Calculated properties

The reaction O-GaEt(OH)* + H2O → O-Ga(OH)2* + C2H6 (co-reactant's ligand exchange; following O-H* + GaEt3 → O-GaEt2* + C2H6 and then O-GaEt2* + H2O → O-GaEt(OH)* + C2H6; the grafted Ga is bonded to one O and one OH of the surface) on α-cristobalite SiO2(101) with 4.9 single silanols per nm² (1.63 nm² cell) was studied in transition-state theory on HSE06-D3(BJ)//r²SCAN+rVV10 with a CCSD(T) cluster correction (remark: r2SCAN+rVV10 missed its lab check on barriers; a higher saddle may lie on the way), where its log10 of the rate constant of crossing the barrier in s⁻¹ (from the adsorbed state, 400 °C) equals -1.2.

The etch step (*Ge)GeH2(OH) → *GeH + GeH(OH)(g) (GeH(OH) leaving) on H-covered Ge(111) with one adatom bound to each topmost Ge (1.25 nm² cell) was studied in transition-state theory on RPBE//r²SCAN+rVV10 (remark: r2SCAN+rVV10 missed its lab check on barriers), where its log10 of the rate constant of crossing the barrier in s⁻¹ (25 °C) equals -11.1, its log10 of the rate constant of crossing the barrier in s⁻¹ (250 °C) equals -0.2 and its log10 of the rate constant of crossing the barrier in s⁻¹ (600 °C) equals 5.6.

Within transition-state theory on RPBE//r²SCAN+rVV10, the etch step (*N)2(*NH)SiH + HF(g) + HF(g) → (*N)2(*NH)SiF + HF(g) + H2(g) (HF replacing H, with a second HF as the proton's relay) on β-Si3N4(0001) with 6.0 Si-H and 6.0 NH per nm² (1.50 nm² cell) (remark: r2SCAN+rVV10 missed its lab check on barriers) is found to have a log10 of the rate constant of crossing the barrier in s⁻¹ (from the adsorbed state, 25 °C) of -17.1, a log10 of the rate constant of crossing the barrier in s⁻¹ (from the adsorbed state, 250 °C) of -4.6 and a log10 of the rate constant of crossing the barrier in s⁻¹ (from the adsorbed state, 600 °C) of 2.0.

The reaction Si(SiH3)4(g) → Si(SiH3)3* + SiH3* (dissociative adsorption) at neighbouring atoms of two dimers in one row (bare Si and bare Si) on Si(001)-(2×1):H surface, apart from the reacting sites (2.36 nm² cell) was studied in transition-state theory on HSE06-D3(BJ)//r²SCAN+rVV10 (remark: r2SCAN+rVV10 missed its lab check on barriers; a lower path may exist), where its log10 of the rate constant of crossing the barrier in s⁻¹ (from the adsorbed state, 400 °C) equals 8.8, its log10 of the rate constant of crossing the barrier in s⁻¹ (from the adsorbed state, 600 °C) equals 9.7, its log10 of the rate constant of crossing the barrier in s⁻¹ (from the adsorbed state, 800 °C) equals 10.2 and its log10 of the rate constant of crossing the barrier in s⁻¹ (from the adsorbed state, 1000 °C) equals 10.6.